First-principles data

Formula & Symmetry & experiment & Theory & Enthalpy of formation [eV atom⁻¹] \\
\hline
GeTa$_{4}$O$_{12}$ & No. 82 & - & r²SCAN & -2.86 \\
1:2 ordered perovskite barium magnesium tantalate & - & - & r²SCANh & -3.32 \\
barium beryllium silicide BaBe$_{2}$Si$_{2}$ & No. 139 & - & GGA-PBE & -0.11 \\
Ba$_{2}$InO$_{3}$Br & No. 194 & - & r²SCAN & -2.42 \\
zinc titanium tantalum oxide ZnTiTa$_{2}$O$_{8}$ & No. 3 & - & r²SCANh & -2.94 \\
LiFePO4 & Cmcm & LiFePO4 (triphylite, Pnma): formation enthalpy = -1616 kJ/mol (298 K) & r²SCAN & -2.21 \\
intermetallic Ho$_{2}$NiPt$_{7}$ & No. 25 & - & r²SCAN & -0.87 \\
KLiSiF$_{6}$ & No. 186 & - & r²SCAN0 & -3.45 \\